Calculated properties

Task: estimate the HSE06 on r2SCAN+rVV10 geometries result for a Pca2_1 HfO2 (111) slab in vacuum (2 cation layers) (bulk P ∥ c, 1×2 cell, 1 × (O²⁻ addition at the +P face, O²⁻ removal at the −P face) per 90 Å² cell, ±P as cut) (remark: not checked against measurements; the film left that phase as it relaxed, and what it became depends on the search).
Answer: slab energy in excess of the bulk crystal divided by the total area of both surfaces 1.050 J/m², energy measured from that of the bulk P21/c monoclinic structure 808.7 meV per cation, formation energy per surface charge pair, referenced to the bare film (negative values are favorable) -1.953 eV and vacuum level on the side the polarization points toward minus that on the opposite side 0.03 eV

Q: What does RPBE//r2SCAN+rVV10 give for the reaction SiH2CH3* → SiH(CH3)* + H* (decomposition of an adsorbed fragment; the group's H moves to a surface Ge atom that is two bonds from its site, and its Si atom bonds to a surface Ge atom that is two bonds from its site) at the two atoms of one dimer (Ge-SiH2CH3 and Ge-H) on clean Ge(001)-(2×1) apart from the reaction site (slab model with a 2.56 nm² lateral cell) (remark: r2SCAN+rVV10 missed its lab check on barriers; may be too high, as neighbouring dimers tilt alike at a saddle)?
A: The activation energy (largest minimum-to-saddle rise) is 1.11 eV and the E_a,rev (largest minimum-to-saddle rise) is 0.83 eV.

Task: estimate the ωB97M-V/C-PCM//B3LYP-D4 result for aqueous Si-N scission with H3PO4 as the etching species (SiF3-NHCH3 cluster for SiCN) (associative attack at 1 molar etchant, with 3 more water molecules included explicitly) (remark: this method missed its lab check; no saddle was found, so a constrained structure stands in for it).
Answer: Gibbs free energy of the first transition state (Si-O bond formation) relative to the separated reactants at 25 °C 29.0 kJ/mol

Q: What does r2SCAN on HSE06 geometries give for a palladium dopant on a titanium site in rutile TiO2 (P42/mnm) (charge +1, spin 1/2, about C1 symmetry, nucleus: O with 2 Ti at 1.93 to 1.97 Å and 1 Pd at 1.96 Å, 3.89 Å from the atom with the most spin) (remark: a lower, rearranged state exists)?
A: The ¹⁷O quadrupolar coupling constant C_Q is -5.97 MHz and the Voronoi atomic spin population ρ is 0.044 electrons.

Task: estimate the r2SCAN on HSE06 geometries result for a silicon dopant on an indium site complexed with the hydrogen interstitial in zincblende InP (F-43m) (charge +1, spin 1/2, about C3v symmetry, nucleus: In with 4 P at 2.54 to 2.55 Å, 2.55 Å from the atom with the most spin, mean of 3 alike) (remark: this charge is never the stable one; the isotropic part lacks core polarization; in a test radical the isotropic part was over 25% off the all-electron value).
Answer: isotropic part of the ¹¹⁵In hyperfine interaction -43.4 MHz and ¹¹⁵In anisotropic HF coupling A_aniso (A∥ = A_iso + 2A_aniso) -2.12 MHz

Q: What does r2SCAN give for an O atom (bonded to 2 In and 1 Ga at 1.90 to 2.29 Å) in amorphous oxide of In and Ga in the atomic ratio 3:1 (undefected host, quenched structure no. 6) (remark: such values missed their lab check; a learned potential made the glass)?
A: The electric quadrupole coupling constant C_Q of the O-17 nucleus is 4.72 MHz and the quadrupole asymmetry parameter η is 0.69.

Q: What does r2SCAN give for an O atom (bonded to 4 In; 3.00 Å from the defect) at an O vacancy holding one H (charge +1; as H on metal; the missing O was bonded to 3 In and 1 Zn; nearest metals In at 1.9 Å, In at 2.3 Å, In at 2.3 Å, Zn at 2.7 Å and In at 3.3 Å) in amorphous oxide of In and Zn in the atomic ratio 2:1 (remark: not checked against measurements; a learned potential made the glass; without the cell's charged background, about 0.2 eV higher per unit of positive charge; with the core hole its sign may differ)?
A: The O 1s binding energy shift without final-state effects, relative to the O average in the defect-free film is 0.28 eV and the O 1s binding energy shift in the initial-state approximation, relative to the same atom without the defect is 0.01 eV.

Q: What does r2SCAN+rVV10 give for a ferroelectric o-phase (Pca21) HfO2 (001) layer between two grounded W (110) contacts (8 cation planes thick, bcc W strained to fit the film, abrupt single-domain model, polarization counted from cubic fluorite, with 1/2 O removed and 1/2 N added for each outermost cation at its top interface, polarized toward the top interface, at the interface that the polarization points away from) (remark: not checked against measurements)?
A: The N_contacts/A for O(film)–W(electrode) is 19.1 per nm², the d_min(O_film–W_electrode) is 2.06 angstrom, the average O–W contact length (O in the film, W in the electrode) is 2.19 angstrom, the N_contacts/A for Hf(film)–W(electrode) is 29.3 per nm², the d_min(Hf_film–W_electrode) is 2.93 angstrom and the average Hf–W contact length (Hf in the film, W in the electrode) is 3.44 angstrom.